crystal & symmetry & functional & density of states within about 0.2 eV of the Fermi level [states/eV per atom] & mean Fermi velocity [10⁵ m/s] \\
\hline
InSnSb & F-43m & HISS+SOC & 0.550 & 10.64 \\